{"compound": "reaction MoCp2Cl2* → MoCp2Cl* + Cl* on Mo(110)", "method": "rev-vdW-DF2", "remark": "this method missed its lab check; it probably has a faster way to split; further bonds break past the saddle", "activation energy (E_a) relative to the adsorbed reactant state [eV]": 0.26, "E_a,app (from the gas-phase reactant) [eV]": -3.02}
{"compound": "AlH(CH3)2* → AlH(CH3)* + CH3* on the (110) face of RhAl, Al/Rh-terminated, with 11.9 F nm⁻² preadsorbed", "system": "surface cell area 1.01 nm²", "method": "RPBE//rev-vdW-DF2", "remark": "the surface itself rearranges; an adsorbed state may be short-lived; it may split as it lands; the layer has a lower arrangement that the search missed; may include a further rebuilding of the surface", "activation energy (E_a) relative to the adsorbed reactant state [eV]": 0.17}
{"compound": "the reaction Ru(acac)2(CO)2* → Ru(acac)(CO)2* + acac* on Ru(0001) precovered with 5.0 O per nm²", "system": "1.59 nm² cell, acac: acetylacetonate", "method": "rev-vdW-DF2", "remark": "this method missed its lab check on clean surfaces' barriers; a lower path may have been missed; DFT didn't follow the whole path", "activation energy (E_a) relative to the adsorbed reactant state [eV]": 0.66}
{"compound": "the reaction CH2OH* → CHOH* + H* on Al-terminated NiAl(100)", "method": "rev-vdW-DF2", "remark": "this method missed its lab check", "activation energy (E_a) relative to the adsorbed reactant state [eV]": 1.50}
{"compound": "the reaction SiH3CH3* → SiH2CH3* + H* on Si-terminated tetragonal MoSi2(112) precovered with 5.6 I per nm²", "system": "1.24 nm² cell", "method": "rev-vdW-DF2", "remark": "this method missed its lab check on clean surfaces' barriers; the surface itself rearranges; the barrier may be far too high, as the path may not begin at the reactant's lowest pose; the layer rearranges into a higher form than its reference, and a lower one may exist; the search may have missed a lower arrangement of the layer", "activation energy (E_a) relative to the adsorbed reactant state [eV]": 1.04}
{"compound": "formation of IrCl(CO)2* and CO* from IrCl(CO)3* on iridium (111) precovered with C2H5 at an areal density of 3.9 × 10¹⁴ cm⁻²", "system": "surface cell area 1.03 nm²", "method": "optB88-vdW//rev-vdW-DF2", "remark": "the same calculation in rev-vdW-DF2 missed its lab check on clean surfaces' barriers; the layer rearranges into a higher form than its reference, and a lower one may exist; an adsorbed state may be short-lived; it may split as it lands", "activation energy (E_a) relative to the adsorbed reactant state [eV]": 0.34}
{"compound": "CF3C(O)CHC(CF)O* → CF2C(O)CHC(CF)O* + F* on θ-CuAl2(101) (Al/Cu-terminated)", "method": "optB88-vdW//rev-vdW-DF2", "remark": "the same calculation in rev-vdW-DF2 missed its lab check", "activation energy (E_a) relative to the adsorbed reactant state [eV]": 0.58}
{"compound": "cyclo[C(CC)CCHCHCH]* → cyclo[C(CC)CCCHCH]* + H* on Al/Ru-terminated RuAl(110)", "method": "r2SCAN+rVV10//rev-vdW-DF2", "remark": "the same calculation in rev-vdW-DF2 missed its lab check; the slab's lower magnetic state isn't used", "activation energy (E_a) relative to the adsorbed reactant state [eV]": 0.89}
{"compound": "HCHO* dissociating to CH2* + O* on Al/Cu-terminated η2-CuAl(001) (b < c < a)", "method": "rev-vdW-DF2", "remark": "this method missed its lab check", "activation energy (E_a) relative to the adsorbed reactant state [eV]": 0.96, "E_a,app (from the gas-phase reactant) [eV]": -1.22}
{"compound": "bond-breaking step that turns adsorbed SiF2CH3 into adsorbed SiFCH3 plus fluorine adatom on Si/Ti-terminated Ti5Si3(0001)", "method": "RPBE//rev-vdW-DF2", "remark": "the program warned about an electronic state", "activation energy (E_a) relative to the adsorbed reactant state [eV]": 1.09}
{"compound": "the reaction Hf(CH3)2Cp2* → Hf(CH3)2(Cp)* + (Cp)* on Hf/N-terminated HfN(100)", "method": "optB88-vdW//rev-vdW-DF2", "remark": "the same calculation in rev-vdW-DF2 missed its lab check; an adsorbed state has a lower form, perhaps behind a barrier; the saddle is mainly another motion than the bond's breaking", "activation energy (E_a) relative to the adsorbed reactant state [eV]": 0.91}
{"compound": "loss of one H atom from adsorbed CHCHCCHCHCHCCH to the Rh(100) surface, leaving CHCHCCHCHCHCC* and H*", "method": "rev-vdW-DF2", "remark": "this method missed its lab check", "activation energy (E_a) relative to the adsorbed reactant state [eV]": 0.85}
{"compound": "decomposition of adsorbed SiH3Cl to adsorbed SiH2Cl and adsorbed H on silicon-terminated NiSi2(111) with 15.6 preadsorbed silicon atoms per square nanometer", "system": "surface cell area 1.15 nm²", "method": "optB88-vdW//rev-vdW-DF2", "remark": "the same calculation in rev-vdW-DF2 missed its lab check on clean surfaces' barriers", "activation energy (E_a) relative to the adsorbed reactant state [eV]": 0.81, "E_a,app (from the gas-phase reactant) [eV]": 0.48, "transition-state energy relative to that on the clean surface, both referenced to the gas phase [eV]": 0.28}
{"compound": "the reaction Si2H6* → SiH3SiH2* + H* on Si-terminated CoSi2(111) precovered with 4.0 (Cp) per nm²", "system": "1.49 nm² cell", "method": "RPBE//rev-vdW-DF2", "remark": "the layer has a lower arrangement that the search missed; the reactant is unbound in this method, so this means little", "activation energy (E_a) relative to the adsorbed reactant state [eV]": 1.85}
{"compound": "reaction AlH(iPr-amd)* → Al(iPr-amd)* + H* on Al-terminated Ni2Al3(10-11)", "system": "iPr-amd: N,N'-diisopropylacetamidinate", "method": "r2SCAN+rVV10//rev-vdW-DF2", "remark": "the same calculation in rev-vdW-DF2 missed its lab check", "activation energy (E_a) relative to the adsorbed reactant state [eV]": 0.89}
{"compound": "Ti(C6H6)2* → Ti(C6H6)* + C6H6* on C54-TiSi2(111) (Si-terminated) with 5.5 I/nm² preadsorbed", "system": "surface cell area 1.82 nm²", "method": "optB88-vdW//rev-vdW-DF2", "remark": "the same calculation in rev-vdW-DF2 missed its lab check on clean surfaces' barriers; DFT didn't follow the whole path", "activation energy (E_a) relative to the adsorbed reactant state [eV]": 0.29, "E_a,app (from the gas-phase reactant) [eV]": -1.13}
{"compound": "Si3H8* scission to SiH3SiHSiH3* + H* on Si-terminated IrSi (011) (axis convention b < a < c) precovered by 8.9 Cl nm⁻²", "system": "surface cell area 1.57 nm²", "method": "r2SCAN+rVV10//rev-vdW-DF2", "remark": "the same calculation in rev-vdW-DF2 missed its lab check on clean surfaces' barriers", "activation energy (E_a) relative to the adsorbed reactant state [eV]": 0.63}